P42/mnm MoO2(100) contact on F-43m SiGe(110)
functional: r2SCAN+rVV10 with HSE06 band edges
remark: this method failed a lab check: a barrier's change between two metals on one substrate
electron barrier: 0.42 eV
hole barrier: 0.59 eV

CoAl(110) coating on Al-ended 211 MAX-type Ti2AlC(0001)
functional: r2SCAN+rVV10
work of separation: 3.52 J/m²
work of adhesion (at most twice the metal's surface energy): 3.52 J/m²
contact angle: 72 degrees
spacing: 2.08 Å

TiGe2 on InAlAs2(110)
functional: r2SCAN with HSE06 band edges
remark: this method failed a lab check: a barrier's change between two contacts on one III–V crystal; this method failed a lab check: a barrier's change between two nitrides or other such compounds on Si or Ge
electron barrier: 0.55 eV
hole barrier: 0.81 eV

P-3m1 SiTe2(10-10) contact on F-43m CdSe(110)
functional: r2SCAN+rVV10 with HSE06 band edges
remark: this method failed a lab check: a barrier's change between two metals on one substrate
electron barrier: 0.41 eV
hole barrier: 0.98 eV

I41/amd Mo2N(101) on F-43m Li2AgSb(110)
functional: r2SCAN+rVV10
shortest distance across: 2.68 Å
interface dipole: 0.76 eV

Y5Si3 on top of Si(001), with La segregation
functional: r²SCAN
interface energy: 0.05 J/m²

Tm0.8Nb0.2O1.7 on top of InP
functional: r2SCAN with hybrid band edges
remark: a learned potential made the glass; this method failed its lab check; 4f levels left out
electron barrier: 2.134 eV
hole barrier: 1.851 eV

Zr3Cu4Si2 on top of 3C-SiC(001)
functional: r²SCAN
interface energy: 1.94 J/m²

Ge/GaAsSb (6.25% Sb) heterostructure, pseudomorphic on Ge(110)
functional: HSE06 with spin–orbit coupling
hole barrier from the first layer into the second: 0.463 eV
theoretical first layer's gap: 0.716 eV
theoretical second layer's gap: 1.147 eV

ErGa2 on top of ZnO(0001)
functional: r2SCAN with HSE06 band edges
remark: this method failed its lab check; 4f levels left out
electron barrier: -0.52 eV
hole barrier: 3.02 eV

thallium occupying Ge or Si lattice sites at the interface of Si0.5Ge0.5 on (001)-oriented silicon, 1.69×10¹⁴ per cm²
functional: r²SCAN
remark: the alloy is an ordered stand-in
energy relative to the main interface site (in place of Si, in the second atomic layer of Si0.5Ge0.5): 0.00 eV
energy relative to the main interface site (in place of Ge, in the interior of Si0.5Ge0.5): 0.05 eV
energy relative to the main interface site (in place of Si, in the interior of Si0.5Ge0.5): -0.05 eV

Fd-3m ScNi2(110) contact on Fd-3m Si(110)
functional: r2SCAN+rVV10 with HSE06 band edges
remark: this method failed a lab check: a barrier's change between two metals on one substrate
electron barrier: 0.60 eV
hole barrier: 0.51 eV

Si0.7Zr0.3O2 on top of Si
functional: r²SCAN
remark: a learned potential made the glass; this method failed its lab check
insulator density: 2.932 g/cm³
insulator's optical permittivity: 2.623

P4/mmm TiAl(001) with a Fm-3m BaF2(110) overlayer
functional: r2SCAN+rVV10
remark: an idealized interface; this method failed its lab check
inverse interface capacitance with frozen ions: -8.2 m²/F
added equivalent oxide thickness with frozen ions: -2.8 Å

P4/nmm LaOCl(001) on I4/mmm WSi2(101)
functional: r2SCAN+rVV10
remark: an idealized interface; this method failed its lab check
inverse interface capacitance with frozen ions: 6.6 m²/F
added equivalent oxide thickness with frozen ions: 2.3 Å

R-3m RbSmS2(10-14) with a P-6m2 TaN(10-10) overlayer
functional: r2SCAN+rVV10
remark: this method failed a lab check: work of separation
work of separation: 0.84 J/m²

P63/mmc Zr(10-11) contact on Ia-3d Y3Al5O12(110)
functional: r2SCAN+rVV10 with HSE06 band edges
remark: this method failed a lab check: a barrier's change between two metals on one substrate
electron barrier: 1.31 eV
hole barrier: 4.94 eV

film of P4/nmm SnO(001) on I-42d ZnGeP2(100)
functional: r2SCAN+rVV10 with HSE06 band edges
valence offset (film less substrate): 0.11 eV
conduction offset (film less substrate): -1.52 eV

Fm-3m Mg2Sn(111) with a Fm-3m SnF3(111) overlayer
functional: r2SCAN+rVV10
work of separation: 1.12 J/m²
shortest distance across: 1.93 Å
interface dipole: 0.03 eV

amorphous Nb0.6Hf0.4O1.4N0.6 on GaN
functional: r2SCAN with hybrid band edges
remark: a learned potential made the glass
hole barrier: -0.071 eV

YAs on β-Ga2O3(001)
functional: r2SCAN with HSE06 band edges
remark: this method failed its lab check
electron barrier: 0.59 eV
hole barrier: 3.59 eV

I-42d CuInTe2(110) with a P-3m1 Ni2In3(01-11) overlayer
functional: r2SCAN+rVV10
shortest distance across: 2.48 Å
interface dipole: -0.19 eV

Fm-3m Li2Te(110) with a P42/mnm MoO2(100) overlayer
functional: r2SCAN+rVV10
remark: this method failed a lab check: work of separation
work of separation: 0.73 J/m²

Sc3In on top of 3C-SiC(001)
functional: r²SCAN
interface energy: 1.17 J/m²